1. KAcS<sub>2</sub> (potassium actinium sulfide) (R-3m): an optimally tuned hybrid with spin-orbit coupling theoretical band gap 4.6 eV
2. gamma-GeSe<sub>4</sub>Sr<sub>2</sub>: r2SCAN+rVV10 mass per unit volume 4.66 g/cc, energy above the convex hull of competing phases -12 meV atom⁻¹, cohesive energy (E<sub>coh</sub>) 4.19 eV atom⁻¹; vs lab value: density 4.66 g/cm³ (orthorhombic, calculated from lattice parameters)
3. LaCoSi<sub>2</sub> (lanthanum cobalt silicide) (Cmcm): PBEsol atomic volume 17 Å^3/atom
4. RhCu<sub>7</sub>Be<sub>8</sub> intermetallic (Pm-3m): r2SCAN atomic volume 10 Å^3/atom
5. Hf<sub>2</sub>S (hafnium sulfide) (P6<sub>3</sub>/mmc): r2SCAN mass per unit volume 11.11 g/cc, energy above the convex hull of competing phases -44 meV atom⁻¹, cohesive energy (E<sub>coh</sub>) 6.40 eV atom⁻¹, total DOS at the Fermi energy 0.37 per eV per atom; vs lab value: density 11 g/cm³ (x-ray)
6. LiCaPb intermetallic (P-6m2): r2SCAN ΔE<sub>f</sub> -0.6 eV atom⁻¹
7. B<sub>2</sub>H<sub>2</sub>Li<sub>5</sub> (P-6m2): r2SCAN ΔE<sub>f</sub> -0.2 eV atom⁻¹
8. Li<sub>3</sub>In<sub>3</sub>W<sub>2</sub>O<sub>12</sub> (lithium indium tungsten oxide) (R3): r2SCAN (remark: without LO-TO splitting) highest phonon wavenumber at q = 0 (without LO–TO splitting) 881 cm^-1
9. FeRu<sub>4</sub>Os intermetallic (P-6m2): r2SCAN largest atom-resolved magnetic moment 2.88 μ_B, spontaneous magnetization 0.00 T, absolute spin polarisation at the Fermi level 0.0 %, energy change from FM to the most stable non-FM ordering -118.9 meV per magnetic atom
10. CuSTe (P2<sub>1</sub>3): r2SCAN atomic volume 20 Å^3/atom
11. CdTe (cadmium telluride): r2SCAN+rVV10 ΔE<sub>f</sub> -0.5 eV atom⁻¹; vs lab value: formation enthalpy -92 kJ/mol (298 K)
12. BaMnZnP<sub>2</sub> (barium manganese zinc phosphide) (I-4m2): r2SCANh theoretical band gap 0.9 eV
13. 12R-I<sub>2</sub>Pb: rev-vdW-DF2 mass per unit volume 5.99 g/cc, energy above the convex hull of competing phases -398 meV atom⁻¹; vs lab value: I2Pb (2H, P-3m1): density 6.16 g/cm³
14. Pb<sub>3</sub>Bi<sub>2</sub>O<sub>3</sub> (lead bismuth oxide) (P2<sub>1</sub>/m): rev-vdW-DF2 ΔE<sub>f</sub> -0.8 eV atom⁻¹
15. BaAl2O4 (I-4): r2SCAN maximum thickness-mode coupling k_t² for longitudinal bulk acoustic waves 3.2 %, highest longitudinal piezoelectric stress constant 0.49 C m⁻², max. clamped-film piezoelectric constant e31,f 0.80 C m⁻², maximum energy harvesting figure of merit e<sub>31</sub>,f²/ε 7.3 GPa, hydrostatic piezoelectric strain constant 0.0 pC/N, largest squared coupling factor of the thickness-shear mode 10.5 %
16. Li4Cr3MoO8 (R-3m): r2SCAN+U magnetization M 0.4 μB/atom